{"formula": "Si(110) with adsorbed H covering the rest of the surface", "case": "those unreacted Si-H bonds that were held in place (7 per cell) around the step SiHCl3(g) → SiHCl2* + Cl* (at two bonded surface atoms (bare Si and bare Si)), cell area 1.3 nm²", "xc": "finite-field PBEsol", "remark": "not checked against measurements; each bond is taken as a local mode", "integrated molar absorption coefficient summed over their IR stretching bands (before the step, field normal to the surface) [km/mol]": 53}
{"formula": "(0001) face of beta-Si3N4 carrying 6.0 NH2 sites and 6.0 NH sites per nm²", "case": "those unreacted N-H bonds that were held in place (21 per cell) around the step N-H* + Si(nPr)(OMe)3 → N-Si(nPr)(OMe)2* + MeOH, cell area 1.5 nm²", "xc": "finite-field PBEsol", "remark": "not checked against measurements; the product may have lower forms; each bond is taken as a local mode", "total IR intensity of their stretching modes after the reaction step (electric field normal to the surface) [km/mol]": 214}
{"formula": "hydroxylated α-Al2O3(0001), with 15.3 bridging OH per nm²", "case": "those unreacted O-H bonds that were held in place (12 per cell) around the step O-H* + O-MoF5* → (O)2MoF4* + HF (earlier: MoF6 binds at O-H and loses F as HF), 1.4 nm² cell", "xc": "finite-field PBEsol", "remark": "not checked against measurements; the product may have lower forms; each bond is taken as a local mode", "total IR intensity of their stretching modes after the reaction step (electric field normal to the surface) [km/mol]": 89}
{"formula": "(101)-oriented alpha-cristobalite SiO2 with 4.9 Q3 Si-OH surface sites per nm²", "case": "those unreacted O-H bonds that were held in place (5 per cell) around the step Hf-O-H* + SiH3(NiPr2) → Hf-O-SiH3* + HNiPr2 (earlier: HfCl4 binds at O-H and loses Cl as HCl, then H2O replaces the grafted group's Cl with OH, releasing HCl (three times)), cell area 1.6 nm²", "xc": "finite-field PBEsol", "remark": "not checked against measurements; each bond is taken as a local mode", "integrated molar absorption coefficient summed over their IR stretching bands (before the step, field normal to the surface) [km/mol]": 256}
{"formula": "Ge(111):H with one H on every atop site", "case": "those unreacted Ge-H bonds that were held in place (4 per cell) around the step Ge-H* + Hf(NMe2)4 → Ge-Hf(NMe2)3* + HNMe2, cell area 1.2 nm²", "xc": "finite-field PBEsol", "remark": "not checked against measurements; the product may have lower forms; each bond is taken as a local mode", "total IR intensity of their stretching modes after the reaction step (electric field normal to the surface) [km/mol]": 84}
{"formula": "hydroxylated m-HfO2(-111) with 2.3 terminal and 2.3 bridging OH groups per nm²", "case": "those unreacted O-H bonds that were held in place (2 per cell) around the step O-H* + O-MoO2Cl* → (O)2MoO2* + HCl (earlier: MoO2Cl2 binds at O-H and loses Cl as HCl), cell area 1.3 nm²", "xc": "finite-field PBEsol", "remark": "not checked against measurements; other bonds also changed, which the equation doesn't show; the product may have lower forms; each bond is taken as a local mode", "total IR intensity of their stretching modes after the reaction step (electric field normal to the surface) [km/mol]": 46}